[WC] t-Te, +2.4% biaxial strain in the (0001) plane (remark: doubtful: the gap is so narrow that the bands may be crossed or inverted): computed smallest valence-to-conduction band gap at the same k-point = 0.155 eV; vs measured: unstrained Te (P3121): band gap 0.33 eV (0 K)
[PBE+D3(BJ)] CdI2-type PtSe2, at 1 GPa: volume change = -1.493 %
[DFT-PBEsol] Ta3WO8 (P2/m, no. 10): DOS within ~0.4 eV of E_F = 0.379 states/eV per atom
[DFT-PBEsol] ZrSe2, 2D sheet: mean 2D Young's modulus = 64.37 N/m
[DFT-PBEsol] GaScO3 (R32, no. 155) (remark: without LO-TO splitting): highest Γ-point phonon frequency = 645 cm^-1
[HSE06@PBE] RbKSn2O3 (R-3m, no. 166), +1% biaxial strain in the (0001) plane, other dimensions held: computed smallest valence-to-conduction band gap at the same k-point = 1.681 eV
[DFT-PBEsol] Li4Cu2GeSb (P-4m2): DOS within ~0.2 eV of E_F = 0.212 states/eV per atom
[EAM (force field)] Fe4Co3Ni (I4/mmm): lowest q = 0 optical phonon frequency ν_opt (minus sign if imaginary) = 140.4 cm^-1